Computed values

gaseous W(CO)3(NH3)⁺, doublet, cation of: amminetricarbonyltungsten
functional: ωB97X-D3(BJ)
Hirshfeld charge on the W atom: 0.49 e
least positive Hirshfeld charge on one carbonyl ligand: 0.00 e
most positive Hirshfeld charge on one carbonyl ligand: 0.09 e
Hirshfeld charge on the ammine ligand: 0.40 e
Hirshfeld spin population on the W atom: 0.69
lowest Hirshfeld spin population on one carbonyl ligand: 0.06

adsorbate-free m-HfO2(-111), etch step CH3F(g) → CH3 (on 1 O) + F (on 1 Hf) (CH3F breaking its C-F bond), 1.31 nm² cell
functional: r²SCAN+rVV10
zero-point correction to the activation barrier (from the adsorbed state): -0.04 eV
zero-point correction to the transition-state energy (relative to the separated reactants): 0.01 eV
zero-point correction to the adsorption energy before reaction: 0.05 eV
zero-point correction to the reaction energy (from the separated reactants to the product): 0.05 eV

uncovered (110) face of molybdenum, surface Mo atom (bonded to 10 Mo, and to 3 C of the adsorbate; 0.1 Å above the adsorbate-free surface's top heavy atom) beside reacted hexafluorobutadiene (split into C4F4 (on Mo) and 2 × F (on Mo)), coverage 0.89 per nm²
functional: RPBE ΔSCF on r²SCAN+rVV10 geometries
remark: its lab check passed, but had no case like this; other products may be lower
core-level Mo 3d5/2 binding energy (from the Fermi level, calibrated to one measured line): 227.82 eV
core-level Mo 3d5/2 binding-energy shift (relative to the substrate's own line): -0.08 eV

gas-phase Br-loss channel [GeFBr3]⁺ → [GeFBr2]⁺ + Br
functional: ωB97M-V//ωB97X-D3(BJ)
remark: not checked against measurements
dissociation energy at 0 K: 0.98 eV